Computed values

r2SCAN gives NiZnAl4 (101) (I41/amd) (treated as non-magnetic) an electron work function of 4.41 eV.

PBEsol gives the (100) surface of LiRh2Si2 (P4/mbm) an electron work function of 3.68 eV.

r²SCAN+rVV10 predicts that HgSnSe (001) (Cmme) has an electron work function of 4.09 eV.

PBEsol predicts that HfZrC2 (110) (P4/mmm) has an electron work function of 4.22 eV.

r2SCAN predicts that Zr5Te4 (110) (I4/m) has an electron work function of 3.57 eV.

r²SCAN+rVV10 gives zirconium silicon sulfide (001) (P4/nmm) an electron work function of 4.81 eV.

r2SCAN gives Ti4VGe3 (101) (I4/mcm) an electron work function of 3.94 eV.

r2SCAN predicts that ZrRh (010) (Cmcm) has an electron work function of 3.88 eV.

r²SCAN+rVV10 gives TaV2C (130) (Cmcm) an electron work function of 4.57 eV.

r2SCAN predicts that Mg3Al2 (110) (P4132) has an electron work function of 3.70 eV.

r2SCAN predicts that LaSm3 (10-10) (P63/mmc) has an electron work function of 3.10 eV.

r2SCAN gives Ti2V2Ru (110) (I4/mmm) an electron work function of 4.58 eV.

r2SCAN predicts that NaRuAs (001) (P4/nmm) has an electron work function of 1.84 eV.

PBEsol gives platinum digermanide (010) (Pnnm) an electron work function of 4.61 eV.

PBEsol predicts that the (001) surface of ScVGe (I4/mmm) has an electron work function of 2.96 eV.

r2SCAN gives trinickel boride (111) (Pnma) (treated as non-magnetic) an electron work function of 4.73 eV.

r2SCAN gives HfAl (102) (Pnma) an electron work function of 4.12 eV.

r2SCAN gives Sc3ZrN3 (310) (I-43m) an electron work function of 2.67 eV.

LDA predicts that the (010) surface of TiGeSi (C2/c) has an electron work function of 4.78 eV.

r2SCAN gives FeZn (110) (P4/mmm) an electron work function of 4.37 eV.

r2SCAN gives Sr2InGe (10-1) (P21/m) an electron work function of 2.49 eV.

r2SCAN gives the (112) surface of Pd5TlSe (P4/mmm) an electron work function of 4.64 eV.

r2SCAN predicts that the (111) surface of AcB6 (Pm-3m) has an electron work function of 3.36 eV.

r²SCAN+rVV10 gives In2Bi (0001) (P63/mmc) an electron work function of 4.09 eV.